Within PBE, W₂MoN₃ (P3m1, trigonal) (+2% biaxial strain in the (0001) plane) is found to have a strain normal to the (0001) plane of -1.468 %.
Within PBE, Hf2NbMoN4 (P3m1) (+1.6% biaxial strain in the (0001) plane) is found to have a strain normal to the (0001) plane of -1.071 %.